DFT results

According to DFT-r2SCAN, monoclinic TaSc10Ge5 (space group C2/m) (close pair) has a shortest distance between the two Ta atoms of 2.808 Å. According to DFT-r2SCAN, monoclinic Pd16Ta2Ti9 (space group Cm) (close pair) has a shortest distance between the two Ta atoms of 2.668 Å.